Within r2SCAN, In2BSb3 [P-3m1] (+2% biaxial strain in the (11-20) plane) is found to have a relative change in the (11-20) interplanar spacing of -1.314 %. Within PBE, rhombohedral HgMg<sub>6</sub>Te<sub>7</sub> [No. 160] (fixed Cd<sub>6</sub>HgTe<sub>7</sub> cell) is found to have a directional harmonic mean hole mass ⟨1/m<sub>h</sub>*⟩⁻¹ of 0.248 m₀. Within PET-OMat-S (machine-learned potential), hexagonal V<sub>3</sub>Sb<sub>2</sub>Se<sub>3</sub> [No. 189] (-1.2% strain applied along the [0001] axis) is found to have a volume of 20.4 Å3/atom. W2S3Se [Cm] was studied in PBE+D3(BJ), where its volume equals 18.0 Å3/atom.